First-principles data

We ran HSE06 on orthorhombic HfIrCoIn (space group Imm2, orthorhombic) and found that its D(E) averaged from about 0.4 eV below to about 0.4 eV above EF is 0.281 states/eV per atom, its spin polarization P close to the Fermi level is 58.42 % and its largest local spin magnetic moment μ_spin is 1.662 μ_B. We ran HSE06 on trigonal ZrNbWN3 (space group P-3m1, trigonal) and found that its D(E) averaged from about 0.4 eV below to about 0.4 eV above EF is 0.305 states/eV per atom. We ran PBEsol on PtS-type platinous oxide and found that its D(E) averaged from about 0.4 eV below to about 0.4 eV above EF is 0.286 states/eV per atom, its polycrystalline shear modulus in the Voigt-Reuss-Hill approximation is 40.34 GPa, its isotropic Young's modulus in the Voigt–Reuss–Hill (VRH) scheme is 113.9 GPa, its single-crystal elastic constant C11 is 268.3 GPa, its single-crystal elastic constant C12 is 149.2 GPa and its single-crystal elastic constant C13 is 200.8 GPa. When AlB2-type zirconium boride is calculated with AM05+SOC, the D(E) averaged from about 0.4 eV below to about 0.4 eV above EF is 0.105 states/eV per atom. We ran optB88-vdW on monoclinic Pt2Pd2Te6SeS (space group Cm, monoclinic) and found that its D(E) averaged from about 0.4 eV below to about 0.4 eV above EF is 0.446 states/eV per atom. When CaLa2CSn (space group P4/mmm) is calculated with HSE06, the D(E) averaged from about 0.4 eV below to about 0.4 eV above EF is 0.168 states/eV per atom. We ran HSE06 on Ti5TaAl2C4 (space group P-3m1) and found that its D(E) averaged from about 0.4 eV below to about 0.4 eV above EF is 0.262 states/eV per atom. When triclinic HfZrTiTe5S (space group P1, triclinic) is calculated with optB86b-vdW, the D(E) averaged from about 0.4 eV below to about 0.4 eV above EF is 0.436 states/eV per atom.